DFT results

AuAl [#11], angle between the a and c axes of 92° / PBEsol + defect scattering theory (remark: not checked against measurements; this defect holds the excess only above a site fraction of about 1e-06 at 400 °C) / residual resistivity per at.% of excess Al, dilute limit, Al antisites on the 2e Au site whose nearest neighbor is Al at 2.59 Å 6.90 micro-ohm cm
Al<sub>3</sub>V [#139], tetragonal D0_22-ordered, space group I4/mmm (No. 139) / PBEsol + defect scattering theory (remark: not checked against measurements; only the initial slope, as a whole at.% may add far less) / dilute-limit residual resistivity increase per at.% of excess Al, off-stoichiometry accommodated by vacancies on the V sublattice 143 micro-ohm cm